DFT results

According to rev-vdW-DF2, (CH3)2CHOH adsorbed on pristine Pd(111) (associative (non-dissociative) adsorption at 0.95 nm⁻²) has a shortest O(adsorbate)-Pd(surface) bond length of 2.34 Å.